Calculated properties

| crystal | space group | theory | result |
|---|---|---|---|
| orthorhombic FeB2 (iron boride) | Pnma | HSE06 | computed band gap 1.2 eV |
| Na3Bi2ScTe6 | C2/m | r²SCAN+rVV10 | energy above hull 6 meV/atom; cohesive energy 3.20 eV/atom; density 5.78 g/cm³; formation energy with spin-orbit coupling -0.846 eV/atom |
| tetragonal Ba3Hf2S7 (barium hafnium sulfide) | I4/mmm | r²SCAN+rVV10 | formation energy -2.2 eV/atom |
| Rb2GeOSe2 | P-1 | r²SCAN+rVV10 | formation energy -1.4 eV/atom |
| orthorhombic HoRhGe (holmium rhodium germanide) | Pnma | r²SCAN | volume 18 Å³/atom |
| tetragonal intermetallic Mn2CoAl | P4mm | r²SCAN | colour CIELAB (L*) 75; colour CIELAB (a*) 0.00; colour CIELAB (b*) 0.00; colour CIELAB (C*) 0.00 |
| Sr4Al6PoO12 | I-43m | r²SCAN | nearest neighbours (Al–O) 1.74 Å; nearest neighbours (Sr–O) 2.53 Å; nearest neighbours (Sr–Po) 3.50 Å |
| CoCr2Se4 | Fd-3m | r²SCAN | mean Bader basin volume (Co) 14.6 Å³; mean Bader basin volume (Cr) 10.6 Å³; mean Bader basin volume (Se) 26.8 Å³ |
| Ra3V2S8 | R-3m | r²SCAN+rVV10 shifted to the HSE06 gap | refractive index at 589 nm (across c) 2.91; refractive index at 589 nm (along c) 2.85 |
| triclinic C14H26AuF6N10Ni2O4P | P-1 | r²SCAN+rVV10 | energy above hull 212 meV/atom; cohesive energy 4.46 eV/atom; density 2.18 g/cm³; formation energy with spin-orbit coupling -0.547 eV/atom |
| Au5Al2Bi | Immm | r²SCAN | unscreened plasma energy of free electrons 6.34 eV; least unscreened plasma energy over polarisations 4.62 eV; lowest plasmon 11.23 eV; plasmonic quality −ε1/ε2 at 633 nm 0.68; sunlight absorbed by an opaque piece 27 %; daylight through a 10 nm film 20 % |
| AgRhS2 | R3m | r²SCAN | mean Bader basin volume (Ag) 21.2 Å³; mean Bader basin volume (Rh) 13.8 Å³; mean Bader basin volume (S) 18.9 Å³ |
| orthorhombic LuCo5P3 (lutetium cobalt phosphide) | Pnma | r²SCAN | net magnetic moment 0.1 μB/atom |
| BiAlSeCl4 | I-4 | r²SCAN+rVV10 | distance to the next valence band 0.00 eV |
| monoclinic NiCo3O8 (nickel cobalt oxide) | C2/m | r²SCAN+U | field gradient Vzz (Ni) -1.75 ×10²¹ V/m²; field gradient's asymmetry (Ni) 0.82; quadrupole coupling size (Ni) 6.85 MHz; highest NQR line (Ni) 3.79 MHz |
| monoclinic AsP3 | Pm | r²SCAN+rVV10 | field gradient Vzz (As) -13.5 ×10²¹ V/m²; field gradient's asymmetry (As) 0.26; quadrupole coupling size (As) 102 MHz; highest NQR line (As) 51.5 MHz |